DFT results

Task: estimate the PBE result for In2GaAlSb4 (space group R3m).
Answer: enthalpy of formation -0.12 eV atom⁻¹

Q: What does PET-OMat-S (machine-learned potential) give for Ti4Mo2BN (space group P-3m1)?
A: The enthalpy of formation is -0.44 eV atom⁻¹.

Q: What does PBE+U give for EuV6Sn6 (space group P6/mmm)?
A: The enthalpy of formation is -0.13 eV atom⁻¹.

Task: estimate the PBE result for CuFeH4 (space group Cmmm) (remark: doubtful: it includes the strain energy of another functional's geometry).
Answer: enthalpy of formation 0.25 eV atom⁻¹

Q: What does MACE-MPA-0+D3(BJ) (machine-learned potential) give for Sr2ZrSnO6 (space group P4mm)?
A: The enthalpy of formation is -2.95 eV atom⁻¹.

Q: What does PBEsol give for CsLiNb2S6 (space group R32)?
A: The enthalpy of formation is -0.92 eV atom⁻¹.

Measurements on PdTe (P63/mmc) find a formation enthalpy of -37.7 kJ/mol (kotulskite, 298.15 K).
Task: estimate the r2SCAN result for kotulskite (PdTe).
Answer: enthalpy of formation -0.36 eV atom⁻¹

Q: What does revPBE give for TaRuS4 (space group P21/c) (remark: doubtful: it includes the strain energy of another functional's geometry)?
A: The enthalpy of formation is -0.36 eV atom⁻¹.

Q: What does LAK give for W2NbCN2 (space group Pm) (remark: doubtful: it includes the strain energy of another functional's geometry)?
A: The enthalpy of formation is -0.38 eV atom⁻¹.

Q: What does PET-MAD-S 1.6 (machine-learned potential) give for NaY2Zn8In (space group Pmm2)?
A: The enthalpy of formation is -0.29 eV atom⁻¹.

Q: What does SevenNet-l3i5 (machine-learned potential) give for Fe2AuGa (space group Fm-3m)?
A: The enthalpy of formation is 0.08 eV atom⁻¹.

Task: estimate the PW91 result for CSi9 (space group I-4m2).
Answer: enthalpy of formation 0.16 eV atom⁻¹

In experiments on Al2SiO5 (phase not stated), the formation enthalpy is -2590.3 kJ/mol (298 K).
Q: What does r²SCAN+D3(BJ) give for Al2SiO5 (space group C2/c) (remark: doubtful: it includes the strain energy of another functional's geometry)?
A: The enthalpy of formation is -3.22 eV atom⁻¹.

Q: What does PBE give for InAl3N4 (space group P3m1) (remark: doubtful: it includes the strain energy of another functional's geometry)?
A: The enthalpy of formation is -0.93 eV atom⁻¹.

Task: estimate the PBEsol result for Ag5CuSn2 (space group P21/m).
Answer: enthalpy of formation -0.02 eV atom⁻¹

Q: What does revTPSS give for Li2TaAsO6 (space group R-3)?
A: The enthalpy of formation is -2.07 eV atom⁻¹.